cesium calcium tantalum oxide (Cs2CaTa2O7) [#139] was studied in r2SCAN shifted to the HSE06 gap, where its real part of the refractive index at 589 nm with the electric field perpendicular to c equals 2.00 and its n_c(589 nm) equals 2.04.
Within r2SCAN+rVV10, Rb2Tl2Te2S [C2/m] is found to have a D(E_F) with spin-orbit interaction of 0.06 per eV per atom.
La2Y [P-3m1] was studied in r2SCAN meta-GGA, where its bulk modulus K equals 26 GPa.
potassium cerium actinium sulfide (K3CeAc2S6) [#12] was studied in r2SCAN+rVV10, where its separation of the two highest valence bands in the VBM spin channel equals 2.04 eV and its E_VBM − E_VBM(opposite spin) equals 2.02 eV.